First-principles data

According to r²SCAN, tetragonal C3 Nb1 Ta1 Ti1 [#107] (+1% [110] uniaxial strain, lateral dimensions fixed) has an average nearest-neighbor distance ⟨d_NN⟩ of 2.175 Å, a minimum first-shell distance around C of 2.160 Å and a largest C–ligand distance in the first coordination shell of 2.297 Å. At the r²SCAN level, Ga6AsSb5 [Cm] (+1.5% shear strain between [001] and [010]) shows an average nearest-neighbor distance ⟨d_NN⟩ of 2.589 Å, a minimum first-shell distance around As of 2.489 Å and a largest As–ligand distance in the first coordination shell of 2.543 Å. According to GGA-PBE, CsGeI3 [P21/m] (on the lattice of RbGeI3) has an average nearest-neighbor distance ⟨d_NN⟩ of 3.005 Å and an avg. NN distance at the Cs site (7 neighbors) of 3.975 Å. According to GGA-PBEsol, tetragonal Ba1 Ni2 P2 [#139] (keeping the BaIr₂P₂ lattice) has an average nearest-neighbor distance ⟨d_NN⟩ of 2.493 Å and an avg. NN distance at the Ni site (4 neighbors) of 2.253 Å. At the GGA-PBE level, an ultrathin sheet of Ge1 Te1 Tl1 shows an average nearest-neighbor distance ⟨d_NN⟩ of 2.744 Å, a thickness between the outermost atoms of 9.159 Å, an a-axis length of 4.328 Å and an avg. NN distance at the Tl site (4 neighbors) of 2.864 Å. According to r²SCAN, trigonal Au2 Bi1 O4 Sc1 [#164] (+1.5% biaxial strain parallel to (0001), zero out-of-plane strain) has an average nearest-neighbor distance ⟨d_NN⟩ of 2.102 Å, a minimum first-shell distance around Sc of 2.211 Å and a largest Sc–ligand distance in the first coordination shell of 2.211 Å. At the GGA-PBEsol level, cubic Fe1 Mn1 Pd6 [#225] (keeping the MnFeNi₆ lattice) shows an average nearest-neighbor distance ⟨d_NN⟩ of 2.475 Å and an avg. NN distance at the Pd site (12 neighbors) of 2.475 Å. At the GGA-PBE level, cubic cadmium selenogallate (CdGa₂Se₄) [#227] (keeping the CdAl₂Se₄ lattice) shows an average nearest-neighbor distance ⟨d_NN⟩ of 2.609 Å and an avg. NN distance at the Ga site (6 neighbors) of 2.608 Å. At the GGA-PBE level, SnGeSeTe [R3m] (+3.38% shear strain between [0001] and [1-100]) shows an average nearest-neighbor distance ⟨d_NN⟩ of 2.858 Å, a minimum first-shell distance around Te of 2.858 Å and a largest Te–ligand distance in the first coordination shell of 2.903 Å. According to LDA, TaVO5 [Pm] (on the lattice of TaNbO5) has an average nearest-neighbor distance ⟨d_NN⟩ of 1.858 Å and an avg. NN distance at the V site (6 neighbors) of 1.964 Å. At the LDA level, tetragonal Co2 Fe3 Ni1 [#123] (+3% [001] uniaxial strain, lateral dimensions fixed) shows an average nearest-neighbor distance ⟨d_NN⟩ of 2.412 Å, a minimum first-shell distance around Fe of 2.406 Å and a largest Fe–ligand distance in the first coordination shell of 2.810 Å. According to GGA-PBE, orthorhombic Cd2 S2 Se1 Zn1 [#44] (-2.4% biaxial strain parallel to (010), zero out-of-plane strain) has an average nearest-neighbor distance ⟨d_NN⟩ of 2.457 Å, a minimum first-shell distance around Se of 2.456 Å and a largest Se–ligand distance in the first coordination shell of 2.616 Å. At the GGA-PBEsol level, monoclinic ordered Zr₀.₅Hf₀.₅O₂ [#14] (keeping the ZrTiO₄ lattice) shows an average nearest-neighbor distance ⟨d_NN⟩ of 2.035 Å and an avg. NN distance at the Hf site (6 neighbors) of 2.035 Å. At the r²SCAN level, monoclinic Ge1 In1 Sb3 Sn1 Te8 [#6] (keeping the SnGeBiSb₃Te₈ lattice) shows an average nearest-neighbor distance ⟨d_NN⟩ of 2.959 Å and an avg. NN distance at the In site (6 neighbors) of 3.083 Å. According to GGA-PBEsol, an ultrathin sheet of Te4 Ti1 W1 has an average nearest-neighbor distance ⟨d_NN⟩ of 2.725 Å, a thickness between the outermost atoms of 3.773 Å, an a-axis length of 3.474 Å, a lattice constant b of 6.261 Å and an avg. NN distance at the Ti site (6 neighbors) of 2.757 Å. According to GGA-PBE, an ultrathin sheet of Re2 S5 Se1 Ta1 has an average nearest-neighbor distance ⟨d_NN⟩ of 2.415 Å, a thickness between the outermost atoms of 3.271 Å, an a-axis length of 3.218 Å, a lattice constant b of 17.00 Å and an avg. NN distance at the Re site (6 neighbors) of 2.435 Å. At the GGA-PBEsol level, Mg2Sb [Fm-3m] (on the lattice of Mg2Pb) shows an average nearest-neighbor distance ⟨d_NN⟩ of 2.956 Å and an avg. NN distance at the Sb site (8 neighbors) of 2.956 Å. At the GGA-PBEsol level, tetragonal Lu1 Nb1 O8 Si2 [#119] (+3.6% biaxial strain parallel to (100), zero out-of-plane strain) shows an average nearest-neighbor distance ⟨d_NN⟩ of 1.741 Å, a minimum first-shell distance around O of 1.657 Å and a largest O–ligand distance in the first coordination shell of 1.676 Å. At the GGA-PBEsol level, orthorhombic calcium dichloride [#58] (+2% biaxial strain parallel to (100), zero out-of-plane strain) shows an average nearest-neighbor distance ⟨d_NN⟩ of 2.747 Å, a minimum first-shell distance around Cl of 2.747 Å and a largest Cl–ligand distance in the first coordination shell of 2.760 Å. According to PBE+D3(BJ), rhombohedral As1 Br1 Cd2 [#160] (keeping the Cd₂AsI lattice) has an average nearest-neighbor distance ⟨d_NN⟩ of 2.665 Å and an avg. NN distance at the Br site (3 neighbors) of 2.923 Å. At the GGA-PBEsol level, trigonal Al1 Ge1 H1 Pb1 [#156] (+3% [0001] uniaxial strain, lateral dimensions fixed) shows an average nearest-neighbor distance ⟨d_NN⟩ of 2.124 Å, a minimum first-shell distance around H of 1.730 Å and a largest H–ligand distance in the first coordination shell of 1.730 Å. At the GGA-PBE level, InAlBi2 [Pmm2] (on the lattice of InAlSb2) shows an average nearest-neighbor distance ⟨d_NN⟩ of 2.951 Å and an avg. NN distance at the Bi site (8 neighbors) of 3.172 Å. At the GGA-PBEsol level, cubic Mn1 Ni3 [#221] (keeping the Be₃Mn lattice) shows an average nearest-neighbor distance ⟨d_NN⟩ of 2.281 Å and an avg. NN distance at the Ni site (12 neighbors) of 2.281 Å. According to GGA-PBEsol, CuBSi [P63/mmc] (on the lattice of AuBSi) has an average nearest-neighbor distance ⟨d_NN⟩ of 2.267 Å and an avg. NN distance at the Cu site (12 neighbors) of 2.821 Å. According to GGA-PBEsol, an ultrathin sheet of vanadium(IV) sulfide (VS₂) (keeping the TaS₂ lattice) has an average nearest-neighbor distance ⟨d_NN⟩ of 2.374 Å, a thickness between the outermost atoms of 2.785 Å and an avg. NN distance at the V site (6 neighbors) of 2.374 Å. At the GGA-PBEsol level, monoclinic Al3 Cu1 [#12] (+2.4% [100] uniaxial strain, lateral dimensions fixed) shows an average nearest-neighbor distance ⟨d_NN⟩ of 2.676 Å, a minimum first-shell distance around Cu of 2.659 Å and a largest Cu–ligand distance in the first coordination shell of 2.868 Å. According to GGA-PBEsol, tetragonal Cu1 O6 W1 Zr1 [#102] (+2% biaxial strain parallel to (110), zero out-of-plane strain) has an average nearest-neighbor distance ⟨d_NN⟩ of 1.963 Å, a minimum first-shell distance around O of 1.898 Å and a largest O–ligand distance in the first coordination shell of 2.171 Å. At the GGA-PBEsol level, cubic Al1 Pt1 [#221] (keeping the NiAl lattice) shows an average nearest-neighbor distance ⟨d_NN⟩ of 2.483 Å and an avg. NN distance at the Pt site (8 neighbors) of 2.483 Å. At the GGA-PBE level, monoclinic indium pyrosilicate (In₂Si₂O₇) [#12] (keeping the Sc₂Si₂O₇ lattice) shows an average nearest-neighbor distance ⟨d_NN⟩ of 1.714 Å and an avg. NN distance at the In site (6 neighbors) of 2.161 Å. At the GGA-PBE level, cubic gallium monosulfide (GaS) [#225] (keeping the GaSe lattice) shows an average nearest-neighbor distance ⟨d_NN⟩ of 2.763 Å and an avg. NN distance at the S site (6 neighbors) of 2.763 Å. According to GGA-PBEsol, tetragonal Lu2 Ni1 S6 Si1 [#123] (keeping the La₂NiSiS₆ lattice) has an average nearest-neighbor distance ⟨d_NN⟩ of 2.401 Å and an avg. NN distance at the Lu site (12 neighbors) of 3.211 Å. At the GGA-PBE level, tetragonal La1 Pd1 Ru1 Sn2 [#119] (+1.6% [001] uniaxial strain, lateral dimensions fixed) shows an average nearest-neighbor distance ⟨d_NN⟩ of 2.816 Å, a minimum first-shell distance around La of 3.485 Å and a largest La–ligand distance in the first coordination shell of 3.669 Å.